First-principles data

compound & system & method & remark & result \\
\hline
Si$_{40}$O$_{70}$ model of amorphous SiOₓ with x = 1.75 & reaction Si-O + HBr → Si-Br + H-O of one molecule with one Si-O bond, at the TS of a reactive Si–O bond of 1.64 Å, one chosen for a low product, attacked Si bound to 4 O, leaving O bound to 2 Si, angle 128° to the bond & r2SCAN+rVV10 & the glass is a bond-switching model; other bonds change too; a higher saddle may lie on the way & imaginary frequency ω$_{i}$ of the unstable mode in an otherwise rigid glass 607 1/cm; Si–O distance (attacked atom to leaving atom) 1.90 Å; interatomic distance from the attacked Si center to the Br of the reacting molecule 2.30 Å; Br(molecule)–H(transferred) distance 3.75 Å; d(O_leaving–H_transferred) 1.46 Å \\
hydrogenated amorphous SiC with 42 atomic percent hydrogen (simulated as Si$_{40}$C$_{44}$H$_{60}$) & reaction Si-C + HCl → Si-Cl + H-C of one molecule with one Si-C bond, at a typical 1.88 Å Si–C bond (attacked Si with CN = 4 to C, leaving C bound to 2 H + 2 Si, angles 107°, 108° and 111° to the bond), at the saddle point & r2SCAN+rVV10 & the glass is a bond-switching model & imaginary frequency ω$_{i}$ of the unstable mode in an otherwise rigid glass 117 1/cm; Si–C distance (attacked atom to leaving atom) 2.99 Å; interatomic distance from the attacked Si center to the Cl of the reacting molecule 2.99 Å; Cl(molecule)–H(transferred) distance 2.46 Å; d(C_leaving–H_transferred) 1.09 Å \\
a-SiCN:H (21 at.% H, Si$_{46}$N$_{32}$C$_{26}$H$_{28}$) & reaction Si-C + H2 → Si-H + H-C of one molecule with one Si-C bond, at the transition state for a single 2.09 Å bond selected for its low TS energy, attacked Si coordinated by 2 N and 2 C, leaving C by 1 H and 3 Si at 101°, 111° and 129° to that bond & r2SCAN+rVV10 & the glass is a bond-switching model; other bonds change too & imaginary frequency ω$_{i}$ of the unstable mode in an otherwise rigid glass 859 1/cm; Si–C distance (attacked atom to leaving atom) 2.63 Å; Si(attacked)–H(attacking, from the molecule) distance 1.76 Å; distance between the attacking H of the molecule and the transferred H 0.90 Å; d(C_leaving–H_transferred) 1.67 Å \\
amorphous Al$_{3}$O$_{3}$N network & reaction Al-O + HCl → Al-Cl + H-O of one molecule with one Al-O bond, at one 1.76 Å bond picked as typical, with the attacked Al bonded to 2 O and 2 N, and the leaving O to 3 Al at angles of 93° and 137° to the bond, at the transition state & r2SCAN+rVV10 & a learned potential made the glass; other bonds change too; the attacked bond doesn't fully break & imaginary frequency ω$_{i}$ of the unstable mode in an otherwise rigid glass 349 1/cm; Al–O distance (attacked atom to leaving atom) 1.82 Å; interatomic distance from the attacked Al center to the Cl of the reacting molecule 2.71 Å; Cl(molecule)–H(transferred) distance 1.34 Å; d(O_leaving–H_transferred) 1.55 Å \\
carbon-bridged OSG (SiCOH) with bridging CH$_{2}$:O = 1:3 (model Si$_{32}$C$_{16}$O$_{48}$H$_{32}$) & reaction Si-C + H2S → Si-SH + H-C of one molecule with one Si-C bond, TS structure, single representative site, starting from Si-C length 1.84 Å, attacked Si coordination 3 O + 1 C, leaving C coordination 2 H + 2 Si, angles at C of 110, 110 and 110 deg to the bond & r2SCAN+rVV10 & the glass is a bond-switching model; other bonds change too & imaginary frequency ω$_{i}$ of the unstable mode in an otherwise rigid glass 321 1/cm; Si–C distance (attacked atom to leaving atom) 2.31 Å; interatomic distance from the attacked Si center to the S of the reacting molecule 2.83 Å; S(molecule)–H(transferred) distance 2.06 Å; d(C_leaving–H_transferred) 1.20 Å \\
amorphous SrTiO3 & reaction Ti-O + NH3 → Ti-NH2 + H-O of one molecule with one Ti-O bond, at one 1.98 Å bond picked for a low transition state and for a low product, with the attacked Ti bonded to 5 O, and the leaving O to 3 Ti and 1 Sr at angles of 96°, 107° and 156° to the bond, at the transition state & r2SCAN+rVV10 & a learned potential made the glass; other bonds change too; the attacked bond doesn't fully break & imaginary frequency ω$_{i}$ of the unstable mode in an otherwise rigid glass 764 1/cm; Ti–O distance (attacked atom to leaving atom) 2.09 Å; interatomic distance from the attacked Ti center to the N of the reacting molecule 2.49 Å; N(molecule)–H(transferred) distance 1.28 Å; d(O_leaving–H_transferred) 1.21 Å \\
H-containing amorphous SiOCN (11 at.% H, simulated as Si$_{40}$O$_{40}$N$_{18}$C$_{10}$H$_{14}$) & reaction Si-N + CH3OH → Si-OCH3 + H-N of one molecule with one Si-N bond, at one 1.78 Å bond picked as typical, with the attacked Si bonded to 1 O, 2 N and 1 C, and the leaving N to 3 Si at angles of 109° and 126° to the bond, at the transition state & r2SCAN+rVV10 & the glass is a bond-switching model; the attacked bond doesn't fully break; a higher saddle may lie on the way & imaginary frequency ω$_{i}$ of the unstable mode in an otherwise rigid glass 783 1/cm; Si–N distance (attacked atom to leaving atom) 1.95 Å; interatomic distance from the attacked Si center to the O of the reacting molecule 1.91 Å; O(molecule)–H(transferred) distance 1.27 Å; d(N_leaving–H_transferred) 1.22 Å \\
amorphous GeSe network & reaction Ge-Ge + H2 → Ge-H + H-Ge of one molecule with one Ge-Ge bond, at the TS, representative 2.55 Å Ge–Ge bond, attacked Ge with 2 Se + 2 Ge neighbours, leaving Ge with 3 Se + 1 Ge neighbours at 105°, 115°, 132° to the bond & r2SCAN+rVV10 & a learned potential made the glass; other bonds change too; a higher saddle may lie on the way & imaginary frequency ω$_{i}$ of the unstable mode in an otherwise rigid glass 60 1/cm; distance between the attacked and leaving Ge atoms 3.54 Å; Ge(attacked)–H(attacking, from the molecule) distance 1.81 Å; distance between the attacking H of the molecule and the transferred H 0.90 Å; d(Ge_leaving–H_transferred) 1.81 Å \\
amorphous Si$_{4}$O$_{5}$N$_{2}$ network & reaction Si-N + HCl → Si-Cl + H-N of one molecule with one Si-N bond, TS, typical Si–N bond of 1.71 Å, attacked Si: 1 O, 3 N, leaving N: 3 Si at 113°, 119° to the bond & r2SCAN+rVV10 & a learned potential made the glass; the highest of 2 saddles; the attacked bond doesn't fully break & imaginary frequency ω$_{i}$ of the unstable mode in an otherwise rigid glass 909 1/cm; Si–N distance (attacked atom to leaving atom) 1.79 Å; interatomic distance from the attacked Si center to the Cl of the reacting molecule 3.01 Å; Cl(molecule)–H(transferred) distance 1.76 Å; d(N_leaving–H_transferred) 1.24 Å \\
amorphous Ta$_{2}$O$_{5}$ network & reaction Ta-O + H2S → Ta-SH + H-O of one molecule with one Ta-O bond, at the top of the barrier, for one 1.84 Å bond picked for a low TS, first shell of attacked Ta: 6 O, of leaving O: 2 Ta, angle at that O: 141° & r2SCAN+rVV10 & a learned potential made the glass; other bonds change too; the attacked bond doesn't fully break; a higher saddle may lie on the way & imaginary frequency ω$_{i}$ of the unstable mode in an otherwise rigid glass 139 1/cm; Ta–O distance (attacked atom to leaving atom) 2.02 Å; interatomic distance from the attacked Ta center to the S of the reacting molecule 3.13 Å; S(molecule)–H(transferred) distance 2.23 Å; d(O_leaving–H_transferred) 0.99 Å \\